FeMoTa₆ (#139) by revTPSS => net magnetic moment 0.00 μB per atom
CsO₁₂Se₂V₃ (#173) by r2SCAN+U => net magnetic moment 0.00 μB per atom
Be₂Co₃Lu (#191) by r2SCAN => net magnetic moment 0.60 μB per atom
Ca2Si5N8 (Cc) by r2SCAN+rVV10 => net magnetic moment 0.00 μB per atom